First-principles data

PBEsol+DMFT predicts that CaCuO2 in Cmmm has a maximum long-time d-shell magnetic moment in the paramagnetic phase of 0.216 Bohr magnetons, a max. d-shell μ_inst of 0.789 Bohr magnetons and a quasi-particle mass in units of the bare band mass of 1.973.